Computed values

Li1 P1 Sr1 (P6_3/mmc, no. 194) | mBJ | median optical transition energy E_med 4.680 eV
LuSeCl (F-43m) | AM05 | median optical transition energy E_med 5.666 eV
O8 Si1 Sn6 (F-43m, no. 216) | DFT (r2SCAN) | median optical transition energy E_med 5.313 eV
RbCs2OCl (P4/mbm) | mBJ | median optical transition energy E_med 12.88 eV
As1 F2 O2 Y1 (P-4m2, no. 115) | HSE06+BSE | median optical transition energy E_med 5.624 eV
Na2HgTe2 (I4/mmm) | r²SCAN+D3(BJ) | median optical transition energy E_med 4.610 eV
Ca2 Li1 N1 S1 (P4/mmm, no. 123) | r²SCAN+D3(BJ) | median optical transition energy E_med 5.878 eV
LiAuO2 (C2/m) | HSE06+BSE | median optical transition energy E_med 6.719 eV